DFT results

| Compound | Space group | Method | Formation energy [eV/atom] | experiment |
|---|---|---|---|---|
| CuIrLi2 | #47 | DFT (r2SCAN) | -0.09 | - |
| Au2ThAs2 | #164 | DFT (r2SCAN) | -0.67 | - |
| SeO2 | P41212 | r²SCAN+rVV10 | -0.70 | SeO2 (P42/mbc): formation enthalpy -230 kJ/mol (298 K) |
| Ge2TeI2 | #166 | rev-vdW-DF2 | -0.23 | - |
| barium disilicide (BaSi2) | #160 | DFT (r2SCAN) | -0.37 | BaSi2 (Pnma): formation enthalpy -36.6 kcal/mol (298 K) |
| TaScSe2S2 | #12 | vdW-DF3-opt2 | -1.25 | - |
| Ca4GeN4 | P21/c | DFT (r2SCAN) | -0.99 | - |
| BaGaSbO | Pmc21 | DFT (r2SCAN) | -1.66 | - |